Calculated properties

crystal  space group  theory  result
Y8SiAs3Te4  R-3m, No. 166  r²SCAN+rVV10  states at Fermi level with spin-orbit coupling 0.34 per eV per atom
C4H9Cl3Sn  P21/m, No. 11  r²SCAN+rVV10 shifted to the HSE06 gap  refractive index at long wavelengths 1.75; electronic permittivity 3.06; refractive index at 589 nm 1.79; birefringence at long wavelengths 0.116; birefringence at 589 nm 0.149; Abbe number 26